DFT results

Task: estimate the RPBE at r²SCAN's lattice result for the Fᵢ–S_{Si} center in Si (defect charge +1, C1 point symmetry).
Answer: bond length F-Si (at the defect, 64-site cell, one k-point) 1.641 Å and mean distance from S to 3 Si neighbours (for the defect's S, 64-site cell, one k-point) 2.310 Å

Task: estimate the HSE06 at r²SCAN's lattice result for the N_{C}–F_{C} center in 4H-SiC (4H polytype, 0 charge state, C1 symmetry).
Answer: bond length F-Si (the shortest at the defect) 1.634 Å and mean distance from N to 3 Si neighbours (for the defect's N) 1.769 Å